{"formula": "non-crystalline Si0.582B0.418:H (21 at.% H, 2.183 g/cc)", "xc": "r²SCAN+rVV10", "remark": "a learned potential made the glass", "Cahill-Pohl minimum thermal conductivity at 300 K [W/(m K)]": 1.4, "Cahill-Pohl minimum thermal conductivity at high temperature [W/(m K)]": 1.8, "longitudinal speed of sound [km/s]": 8.07, "transverse speed of sound [km/s]": 4.65}
{"formula": "amorphous Si39Hf37Al24 oxide", "xc": "r²SCAN+rVV10", "remark": "a learned potential made the glass", "Cahill-Pohl minimum thermal conductivity at 300 K [W/(m K)]": 0.94, "Cahill-Pohl minimum thermal conductivity at high temperature [W/(m K)]": 1.0, "longitudinal speed of sound [km/s]": 4.93, "transverse speed of sound [km/s]": 2.74}
{"formula": "non-crystalline Hf-La-O-N (cation ratio Hf:La = 67:33, N/(N+O) = 0.36)", "xc": "r²SCAN+rVV10", "remark": "a learned potential made the glass", "Cahill-Pohl minimum thermal conductivity at 300 K [W/(m K)]": 0.79, "Cahill-Pohl minimum thermal conductivity at high temperature [W/(m K)]": 0.86, "longitudinal speed of sound [km/s]": 4.51, "transverse speed of sound [km/s]": 2.33}
{"formula": "non-crystalline Si-Sr-La-O-N (cation ratio Si:Sr:La = 59:24:17, N/(N+O) = 0.34)", "xc": "r²SCAN+rVV10", "remark": "a learned potential made the glass", "Cahill-Pohl minimum thermal conductivity at 300 K [W/(m K)]": 0.95, "Cahill-Pohl minimum thermal conductivity at high temperature [W/(m K)]": 1.1, "longitudinal speed of sound [km/s]": 5.44, "transverse speed of sound [km/s]": 2.95}
{"formula": "non-crystalline In–Ge–Se (5 at.% In, 36 at.% Ge and 59 at.% Se)", "xc": "r²SCAN+rVV10", "remark": "a learned potential made the glass; its conductivities tend to be high", "Cahill-Pohl minimum thermal conductivity at 300 K [W/(m K)]": 0.32, "Cahill-Pohl minimum thermal conductivity at high temperature [W/(m K)]": 0.33, "longitudinal speed of sound [km/s]": 2.58, "transverse speed of sound [km/s]": 1.42}
{"formula": "amorphous Hf48Ti22La20Ba10 oxide", "xc": "r²SCAN+rVV10", "remark": "a learned potential made the glass", "Cahill-Pohl minimum thermal conductivity at 300 K [W/(m K)]": 0.81, "Cahill-Pohl minimum thermal conductivity at high temperature [W/(m K)]": 0.88, "longitudinal speed of sound [km/s]": 4.61, "transverse speed of sound [km/s]": 2.32}
{"formula": "amorphous Sn51In49 oxide", "xc": "r²SCAN+rVV10", "remark": "a learned potential made the glass", "Cahill-Pohl minimum thermal conductivity at 300 K [W/(m K)]": 0.91, "Cahill-Pohl minimum thermal conductivity at high temperature [W/(m K)]": 1.0, "longitudinal speed of sound [km/s]": 5.01, "transverse speed of sound [km/s]": 2.54}
{"formula": "non-crystalline Ge–Si–As–Se (9 at.% Ge, 29 at.% Si, 27 at.% As and 35 at.% Se)", "xc": "r²SCAN+rVV10", "remark": "a learned potential made the glass; its conductivities tend to be high", "Cahill-Pohl minimum thermal conductivity at 300 K [W/(m K)]": 0.38, "Cahill-Pohl minimum thermal conductivity at high temperature [W/(m K)]": 0.39, "longitudinal speed of sound [km/s]": 3.01, "transverse speed of sound [km/s]": 1.69}
{"formula": "amorphous Hf57Al36Zr7 oxide", "xc": "r²SCAN+rVV10", "remark": "a learned potential made the glass", "Cahill-Pohl minimum thermal conductivity at 300 K [W/(m K)]": 1.0, "Cahill-Pohl minimum thermal conductivity at high temperature [W/(m K)]": 1.2, "longitudinal speed of sound [km/s]": 5.31, "transverse speed of sound [km/s]": 2.81}
{"formula": "non-crystalline ZnGaSnOx (Zn:Ga:Sn = 40:30:30)", "xc": "r²SCAN+rVV10", "remark": "a learned potential made the glass", "Cahill-Pohl minimum thermal conductivity at 300 K [W/(m K)]": 0.97, "Cahill-Pohl minimum thermal conductivity at high temperature [W/(m K)]": 1.1, "longitudinal speed of sound [km/s]": 5.16, "transverse speed of sound [km/s]": 2.64}
{"formula": "amorphous As26In12Te62", "xc": "r²SCAN+rVV10", "remark": "a learned potential made the glass; its conductivities tend to be high", "Cahill-Pohl minimum thermal conductivity at 300 K [W/(m K)]": 0.25, "Cahill-Pohl minimum thermal conductivity at high temperature [W/(m K)]": 0.25, "longitudinal speed of sound [km/s]": 2.28, "transverse speed of sound [km/s]": 1.22}
{"formula": "non-crystalline Sn-doped In2O3 (16 cation % Sn)", "xc": "r²SCAN+rVV10", "remark": "a learned potential made the glass", "Cahill-Pohl minimum thermal conductivity at 300 K [W/(m K)]": 0.90, "Cahill-Pohl minimum thermal conductivity at high temperature [W/(m K)]": 1.0, "longitudinal speed of sound [km/s]": 5.02, "transverse speed of sound [km/s]": 2.52}
{"formula": "non-crystalline Ge–Sb–Te–Se (13 at.% Ge, 25 at.% Sb, 25 at.% Te and 37 at.% Se)", "xc": "r²SCAN+rVV10", "remark": "a learned potential made the glass; its conductivities tend to be high", "Cahill-Pohl minimum thermal conductivity at 300 K [W/(m K)]": 0.24, "Cahill-Pohl minimum thermal conductivity at high temperature [W/(m K)]": 0.25, "longitudinal speed of sound [km/s]": 2.19, "transverse speed of sound [km/s]": 1.16}
{"formula": "non-crystalline Ge–As–Sb–Se (28 at.% Ge, 26 at.% As, 15 at.% Sb and 31 at.% Se)", "xc": "r²SCAN+rVV10", "remark": "a learned potential made the glass; its conductivities tend to be high", "Cahill-Pohl minimum thermal conductivity at 300 K [W/(m K)]": 0.36, "Cahill-Pohl minimum thermal conductivity at high temperature [W/(m K)]": 0.36, "longitudinal speed of sound [km/s]": 2.81, "transverse speed of sound [km/s]": 1.56}
{"formula": "non-crystalline In–Sb–Te (14 at.% In, 10 at.% Sb and 76 at.% Te)", "xc": "r²SCAN+rVV10", "remark": "a learned potential made the glass; its conductivities tend to be high", "Cahill-Pohl minimum thermal conductivity at 300 K [W/(m K)]": 0.23, "Cahill-Pohl minimum thermal conductivity at high temperature [W/(m K)]": 0.24, "longitudinal speed of sound [km/s]": 2.23, "transverse speed of sound [km/s]": 1.19}
{"formula": "non-crystalline ZrTiBaOx (Zr:Ti:Ba = 50:40:10)", "xc": "r²SCAN+rVV10", "remark": "a learned potential made the glass", "Cahill-Pohl minimum thermal conductivity at 300 K [W/(m K)]": 1.0, "Cahill-Pohl minimum thermal conductivity at high temperature [W/(m K)]": 1.2, "longitudinal speed of sound [km/s]": 5.52, "transverse speed of sound [km/s]": 2.95}